gallium zinc oxide (amorphous, 1 Ga per 1 Zn), O atom (bonded to 3 Ga and 1 Zn; to 3 Ga without the defect; 3.33 Å from the defect) at an O vacancy holding one H (charge -1; as H on metal; the missing O was bonded to 3 Ga; nearest metals Ga at 1.8 Å, Ga at 1.9 Å, Ga at 2.3 Å, Zn at 3.1 Å and Zn at 3.2 Å) | DFT-r2SCAN (remark: not checked against measurements; a learned potential made the glass; metals trap two of the electrons, and in HSE06 such forms are almost never as stable as charge +1; without the cell's charged background, about 0.2 eV higher per unit of positive charge; with the core hole its sign may differ) | initial-state contribution to the O 1s binding energy shift from the average over O atoms in the defect-free film: -0.31 eV | initial-state chemical shift of the O 1s XPS binding energy from the same atom's defect-free value: -0.43 eV
hydroxylated wurtzite ZnO(0001) (5.6 bridging OH/nm²), surface Zn atom (bonded to 3 O, and to O of the adsorbate; 1.2 Å below the adsorbate-free surface's top heavy atom) beside reacted EtOH (split into C2H5O (on Zn) and H (on O)), coverage 0.92 per nm² | r²SCAN ΔSCF on r²SCAN+rVV10 geometries (remark: the slab has an unscreened polarization field; the slab's own field lowers the top's lines by roughly 0.2 eV against the substrate's; its calibration, in a metal, may not carry over; other products may be lower) | binding energy Eb of the zinc 2p3/2 level with respect to the vacuum level of the surface without adsorbates (calibrated to one measured line): 1024.17 eV
freestanding (112̄0)-oriented α-Ga₂O₃ (corundum structure, R3̄c) film 2 cation layers thick, indexed on a 5.0 × 5.0 × 13.4 Å cell, bare | one-shot HSE06 on r²SCAN+rVV10 orbitals and geometries (remark: not checked against measurements; it may have no barrier to the lower form; only metastable; the k-mesh can miss a band edge) | VBM depth below the mean vacuum level of the two faces: 8.06 eV | Eea averaged over the two sides: 4.87 eV | theoretical band-gap energy (counting any surface states): 3.19 eV
corundum (Al₂O₃), F–C complex (F_O–C_Al), charge 0, atom: O with 1 C at 1.52 Å and 3 Al at 1.95 to 2.10 Å, 1.5 Å from the defect | PBEsol ΔSCF on r²SCAN geometries (remark: such values missed their lab check) | O 1s XPS chemical shift relative to the defect-free host: 0.83 eV
Si(100)-(2×1):Cl with one Cl on each dimer atom, etch step (*Si)GeCl3 + *Si-Cl → *Si-*Si + GeCl4(g), where the two that stay were already bonded before the step (GeCl4 leaving, with a neighbour's Cl; once the site has reacted with 2 Cl2; Ge in place of the reacting Si atom), 1.18 nm² cell | r²SCAN+rVV10 (remark: this method missed its lab check on desorption; a better way to the gas may need less; includes the strain of a crowded layer) | ΔE_des of the gaseous product: 0.36 eV
low quartz (SiO₂), P–B complex (P_Si–B_Si), charge -1, spin 1/2, about C1 symmetry, nucleus: O with 1 P at 1.61 Å and 1 Si at 1.62 Å, 1.61 Å from the atom with the most spin, the higher in isotropic coupling's size of 2 such | DD-PBE0 on HSE06 geometries (remark: this charge is never the stable one) | isotropic hyperfine parameter a for ¹⁷O: -23.2 MHz | axial component of the ¹⁷O hyperfine tensor, (A∥ − A_iso)/2: -4.68 MHz | e²qQ/h for ¹⁷O: -7.75 MHz | atomic spin population (Voronoi partitioning): 0.028 electrons
Mg at the fcc Cu Σ9 (221)[11̄0] symmetric tilt GB, one solute atom per 0.77 nm² | DFT-PBEsol (remark: only its sign in r2SCAN was checked against measurements) | Rice-Wang change in work of separation per solute atom, solute at its most stable site on either fracture surface (negative if embrittling): -0.46 eV
non-crystalline In–Ga–Zn oxide with [In]:[Ga]:[Zn] = 1:1:4, H atom (of a hydroxyl; nearest O at 0.984 and 1.85 Å; its O has Zn at 2.02 Å (which has 4 O), Zn at 2.14 Å (3 O), In at 2.16 Å (5 O)) at interstitial H (charge -1; as a hydroxyl; nearest metals Ga at 2.5 Å, Zn at 2.6 Å, Zn at 2.6 Å, In at 2.6 Å and Zn at 2.7 Å) | DFT-r2SCAN (remark: such values missed their lab check, which had only other elements; a learned potential made the glass; it may ionize in a larger cell; metals trap two of the electrons, and in HSE06 such forms are almost never as stable as charge +1) | nuclear quadrupole coupling constant C_Q of ²H: 0.234 MHz | electric-field-gradient (EFG) asymmetry η: 0.03
non-crystalline In–Ga–Zn oxide with [In]:[Ga]:[Zn] = 2:1:2, In atom (bonded to 6 O; 3.84 Å from the defect) at an O vacancy holding one H (charge +1; as H on metal; the missing O was bonded to 3 In and 1 Ga; nearest metals Ga at 1.9 Å, In at 2.2 Å, In at 2.4 Å, In at 2.5 Å and Ga at 3.4 Å) | DFT-r2SCAN (remark: not checked against measurements; a learned potential made the glass; without the cell's charged background, about 0.2 eV higher per unit of positive charge; with the core hole its sign may differ) | initial-state contribution to the In 1s binding energy shift from the average over In atoms in the defect-free film: 0.20 eV | initial-state chemical shift of the In 1s XPS binding energy from the same atom's defect-free value: 0.13 eV
orthorhombic Pca2₁ ZrO₂, (001) film at -1% biaxial strain, lowest unconstrained path found for polarization reversal in 32 formula units | DFT (LDA) (remark: not checked against measurements) | ferroelectric switching energy barrier: 31.7 meV per formula unit
interstitial H in the SiO₂/Si(111) interface region, 0.1 Å into the amorphous SiO2 from interface 2, bonded to 2 Si at charge +1, bonded to 1 Si at charge -1 | DFT-HSE06 (remark: one site in one model; this method missed its lab check) | thermodynamic charge-state transition energy (+1/-1) from the top of the silicon valence band: 0.90 eV | separation of the Si conduction-band bottom from the +1/-1 charge-state transition level, E_CBM − ε: 0.23 eV | +1/-1 trap level above the valence band edge of amorphous SiO₂: 4.55 eV | conduction band minimum of amorphous SiO₂ minus the (+1/-1) charge transition level: 2.93 eV
Aurivillius-phase SrBi2Ta2O9 (space group Cmc21), Hf on Bi's site, in the growth that favours it most, with chemical potentials relative to the elements of -6.91 eV for Hf and 0 eV for Bi | r²SCAN with HSE06 band edges (remark: not checked against measurements) | E_f(q = +1, EF = E_VBM): -1.25 eV | E_form (EF at midgap): 0.64 eV